DFT results

crystal & case & method & remark & result \\
\hline
the reaction MoO2(acac)2* + O* → MoO2(acac)* + CH3C(O)2CHC(CH3)O* on Mo(321) & acac: acetylacetonate & optB88-vdW//rev-vdW-DF2 & this method puts whole depositions too far uphill & reaction energy at infinite separation of the adsorbed species -0.55 eV \\
N2H4* → 2 NH2* on acac-precovered Ir(211) (1.6 acac/nm²) & 1.82 nm² cell, acac: acetylacetonate & optB88-vdW//rev-vdW-DF2 & not checked against measurements; the layer rearranges into a higher form than its reference, and a lower one may exist; the layer has a lower arrangement that the search missed; the search may have missed a lower arrangement of the layer & reaction energy at infinite separation of the adsorbed species -2.03 eV \\
reaction cyclo[C(CH3)(NCH3)N(CH3)SiH2]* → SiH2C(CH3)(NCH3)2* on Ni/Si-terminated NiSi(010) (axes b < a < c) & - & optB88-vdW//rev-vdW-DF2 & not checked against measurements; a bond is so stretched that an adsorbate may be little more than its pieces & reaction energy at infinite separation of the adsorbed species -0.77 eV \\
surface step Al(CH3)3(ads) → Al(CH3)2(ads) + CH3(ads) on Al/Co-terminated CoAl(110) with a preadsorbed CH3 coverage of 6.6 nm⁻² & simulation cell of 0.91 nm² in the surface plane & rev-vdW-DF2 & this method puts whole depositions too far uphill; the layer rearranges into a higher form than its reference, and a lower one may exist; an adsorbed state may be short-lived & reaction energy at infinite separation of the adsorbed species 0.07 eV \\
otherwise bare GaN(10-10) & reaction SiH3* → SiH2* + H* (decomposition of an adsorbed fragment; the group's H moves to a surface Ga atom that is three or more bonds from its site, and its Si atom bonds to a surface N atom that is two bonds from its site) at two bonded surface atoms (Ga-H and N-SiH3), 1.32 nm² slab cell & r²SCAN+rVV10 & not checked against measurements & reaction energy (negative = exothermic) 0.65 eV; reaction energy for forming the product at the most favourable site found -0.46 eV \\
reaction Hf(cyclo[CCHCHCHCH])CpCl* → Hf(cyclo[CCHCHCHCH])Cl* + (Cp)* on Hf/N-terminated HfN(100) & - & r²SCAN+rVV10//rev-vdW-DF2 & this method puts whole depositions too far uphill & reaction energy at infinite separation of the adsorbed species 0.12 eV \\
F-terminated Ge(110) (one F per surface Ge atom) & etch step (*Ge)(*GeF)2GeF + HCl(g) → (*Ge)(*GeF)GeClF + *GeHF (HCl breaking the Ge-Ge chain bond), periodic slab with a lateral area of 1.36 nm² & rev-vdW-DF2//r²SCAN+rVV10 & not checked against measurements; other bonds change too & reaction energy at the most favourable site found (product relative to separated reactants) 0.35 eV \\
amorphous-phase SrTiO3 & reaction Sr-O + HCl → Sr-Cl + H-O of one molecule with one Sr-O bond, mean value for 3 representative bonds & PBE0-D3(BJ) on r²SCAN+rVV10 geometries & the same calculation in r2SCAN+rVV10 missed its lab check on reaction energies; a learned potential made the glass; the search is unsure in glasses with a metal; at some sites the attacked bond doesn't fully break; at some sites it includes a lasting rearrangement of the glass & energy of the product minus that of the free molecule plus the empty glass -0.47 eV \\
step MoO2Br2* + SiH3* → MoO2Br* + SiH3Br* on the Mo/Si-terminated (110) facet of tetragonal MoSi2 & - & r²SCAN+rVV10//rev-vdW-DF2 & this method puts whole depositions too far uphill & reaction energy at infinite separation of the adsorbed species 0.28 eV \\
forward step Co(CH3CH(CH3)NC(CH2)NCH(CH3)CH3)* → Co* + CH3CH(CH3)NC(CH2)NCH(CH3)CH3* on the mixed Co/Si-terminated CoSi2(110) surface & - & optB88-vdW//rev-vdW-DF2 & this method puts whole depositions too far uphill & reaction energy at infinite separation of the adsorbed species -0.44 eV \\
the reaction Si(CH3)2(OC(CF3)(CHC(CF3)(O)))* → hfac* + Si(CH3)2* on Cu(111) & hfac: hexafluoroacetylacetonate & RPBE//rev-vdW-DF2 & not checked against measurements & reaction energy at infinite separation of the adsorbed species -0.22 eV \\
the reaction AlHCl2* → AlCl2* + H* on Al/Cu-terminated θ-CuAl2(101) & - & rev-vdW-DF2 & this method puts whole depositions too far uphill & reaction energy at infinite separation of the adsorbed species -0.14 eV \\
surface step PtHF5* + H* → PtF5* + H2* on the (111) face of platinum & - & rev-vdW-DF2 & this method puts whole depositions too far uphill & reaction energy at infinite separation of the adsorbed species 0.68 eV \\
reaction AlH2(dmap)* → AlH(dmap)* + H* on Ni(111) & dmap: 1-dimethylamino-2-propoxide & RPBE//rev-vdW-DF2 & this method puts whole depositions too far uphill & reaction energy at infinite separation of the adsorbed species 0.54 eV \\
SiH3N(CH3)2(ads) → N(CH3)2(ads) + SiH3(ads) on NbSi2(10-12) (Si termination, Si precoverage 13.7 nm⁻²) & simulation cell of 1.53 nm² in the surface plane & RPBE//rev-vdW-DF2 & not checked against measurements; the surface itself rearranges; the layer rearranges into a higher form than its reference, and a lower one may exist; the layer has a lower arrangement that the search missed & reaction energy at infinite separation of the adsorbed species -0.84 eV \\
reaction Ir(C2H4)2(Cp)* → Ir(C2H4)(Cp)* + C2H4* on Si-terminated IrSi(011) (axes b < a < c) & - & rev-vdW-DF2 & this method puts whole depositions too far uphill & reaction energy at infinite separation of the adsorbed species -0.96 eV \\
the reaction CH3F* → CH3* + F* on Si-terminated Mo5Si3(110) & - & r²SCAN+rVV10//rev-vdW-DF2 & not checked against measurements & reaction energy at infinite separation of the adsorbed species -2.10 eV \\
dissociation of adsorbed HCOOH into adsorbed CHOH and O on F-precovered Ru(0001) (11.8 F atoms per nm²) & simulation cell of 1.02 nm² in the surface plane & RPBE//rev-vdW-DF2 & not checked against measurements & reaction energy at infinite separation of the adsorbed species 1.82 eV \\
the reaction SiH3CH3* → CH3* + SiH3* on Si-terminated TaSi2(10-12) precovered with 7.9 CH3 per nm² & 1.53 nm² cell & r²SCAN+rVV10//rev-vdW-DF2 & not checked against measurements; the surface itself rearranges; the layer rearranges into a lower form than its reference; an adsorbed state may be short-lived; the layer rearranges into a higher form than its reference, and a lower one may exist; the layer has a lower arrangement that the search missed & reaction energy at infinite separation of the adsorbed species 0.20 eV \\
reaction Ru(dmbd)* → Ru(CH3C(CH)C(CH2)CH3)* + H* on Ru/Si-terminated CsCl-type RuSi(110) precovered with 14.4 Si per nm² & 0.97 nm² cell, dmbd: 2,3-dimethylbutadiene & r²SCAN+rVV10//rev-vdW-DF2 & this method puts whole depositions too far uphill; the surface itself rearranges; an adsorbed state may be short-lived & reaction energy at infinite separation of the adsorbed species 0.54 eV \\
elementary step CHCCHCH(O)CCHC* + * → CHCCH(O)CHCCH* + C* on Rh(100) & - & rev-vdW-DF2 & not checked against measurements & reaction energy at infinite separation of the adsorbed species -0.95 eV \\
Al(CH2CHCH2)Cl2(a) → AlCl2(a) + CH2CHCH2(a) at the Al-terminated Ni2Al3(10-11) surface & - & rev-vdW-DF2 & this method puts whole depositions too far uphill & reaction energy at infinite separation of the adsorbed species -0.25 eV \\
amorphous Si3N4 surface bearing 4.3 fluorine atoms and 4.3 NH groups per square nanometer & etch step (*N)2SiF2 + H(g) → (*N)SiHF2 + *N• (H• breaking the Si-N back bond, from the Si side; once the site has reacted with 1 HF), Si–F = 1.58/1.58 Å and Si–N = 1.72/1.74 Å for one Si of the site before scission of its 1.74 Å bond, 1.16 nm² supercell & rev-vdW-DF2//r²SCAN+rVV10 & not checked against measurements; its edge-sharing tetrahedra may be unusually reactive; one patch of a glass that a learned potential made; one site of one small amorphous model; the surface is metastable, as it has a lower form & product energy minus the sum of the isolated reactant energies -0.10 eV \\
the reaction SiClN(CH3)2* → SiN(CH3)2* + Cl* on Si-terminated HfSi(210) (axes b < c < a) & - & optB88-vdW//rev-vdW-DF2 & not checked against measurements & reaction energy at infinite separation of the adsorbed species -0.37 eV \\
cleavage of hydrogen from surface-bound Ni(CH2CHCH2), with Ni(CH2CHCH) and H both staying adsorbed, on NiAl(100) terminated by aluminum & - & optB88-vdW//rev-vdW-DF2 & this method puts whole depositions too far uphill & reaction energy at infinite separation of the adsorbed species -0.12 eV \\
bare Cu2O(111) & reaction ZnEt2 → ZnEt* + Et* (dissociative adsorption), periodic cell with a 1.24 nm² cross section & HSE06-D3(BJ)//r²SCAN+rVV10 & not checked against measurements; the reference surface relaxed to a lower form & E_rxn of the product vs. separated reactants -1.80 eV; ΔE from the isolated reactants to the product at the lowest-energy site found -1.73 eV \\
the reaction RuCl(CO)* → Ru(CO)* + Cl* on Al/Ru-terminated RuAl(110) & - & RPBE//rev-vdW-DF2 & this method puts whole depositions too far uphill & reaction energy at infinite separation of the adsorbed species 0.52 eV \\
hydroxylated m-HfO2(-111) slab carrying 2.3 terminal OH and 2.3 bridging OH groups per square nanometre & reaction O-H* + SiH(NMe2)3 → O-SiH(NMe2)2* + HNMe2 (first ligand exchange), periodic cell with a 1.31 nm² cross section & rev-vdW-DF2//r²SCAN+rVV10 & not checked against measurements; other bonds change too; the by-product is still bonded & E(adsorbed products before desorption) − E(separated reactants) -0.76 eV \\
amorphous Si2N2O & reaction Si-N + H2S → Si-SH + H-N of one molecule with one Si-N bond, at one 1.87 Å bond picked for a low transition state and for a low product, with the attacked Si bonded to 1 O and 3 N, and the leaving N to 3 Si at angles of 89° and 153° to the bond & rev-vdW-DF2 on r²SCAN+rVV10 geometries & the same calculation in r2SCAN+rVV10 missed its lab check on reaction energies; a learned potential made the glass & energy of the product minus that of the free molecule plus the empty glass -0.54 eV \\
the reaction CH3NH2* → CH3* + NH2* on Al/Cu-terminated η2-CuAl(001) (axes b < c < a) & - & r²SCAN+rVV10//rev-vdW-DF2 & not checked against measurements & reaction energy at infinite separation of the adsorbed species -0.90 eV \\
otherwise H-terminated InN(0001) & reaction NH2* + H* → NH3(g) (recombinative desorption) at two neighbouring top atoms (In-NH2 and In-H), 3/4 ML H, 1.30 nm² supercell & rev-vdW-DF2//r²SCAN+rVV10 & not checked against measurements; the surface rearranged as it relaxed & reaction energy with products at infinite separation 0.92 eV \\
reaction Co(tmeda)Cl2* + Si(CH3)3* → Co(tmeda)Cl* + SiCl(CH3)3* on Co(0001) & tmeda: tetramethylethylenediamine & rev-vdW-DF2 & this method puts whole depositions too far uphill; a bond is so stretched that an adsorbate may be little more than its pieces; a pose with a barely broken bond is lower & reaction energy at infinite separation of the adsorbed species 0.73 eV \\